DFT results

When VNi2Si2 (vanadium nickel silicide) (I4/mmm) (on the lattice of TaNi2Si2) is calculated with HSE06, the computed band gap is 0.00 eV.